DFT results

Within HSE, a C substitutional on N next to a C substitutional on B in h-boron nitride (at the measured lattice, charge +1, spin 1/2, about C2v symmetry, nucleus: B with 3 N at 1.43 to 1.48 Å, 3.78 Å from the atom with the most spin, mean of 2 alike) (remark: in a test radical the isotropic part was over 25% off the all-electron value) is found to have an isotropic ¹¹B hyperfine coupling a of -3.79 MHz and an axial ¹¹B hyperfine coupling b (A∥ = a + 2b) of 0.62 MHz.